Calculations on Au₇Cu₅ (C2/m) with r2SCAN meta-GGA yield a PDOS(EF) of copper 3d orbitals per eV per atom of Cu of 0.095 and a PDOS(EF) of gold 5d orbitals per eV per atom of Au of 0.079.